Simulation summary

At the B3LYP-D4/C-PCM level, the first intermediate species in the mechanism by which OH⁻ splits the Ge–Si linkage of Ge(SiH3)(OH)F–SiH3 (a molecular cluster model of SiGe) in water (3 further explicit waters, etchant at 1 mol/L, associative path; at this point: adduct) shows a Ge-Si distance (bond to the leaving group) of 2.388 Å.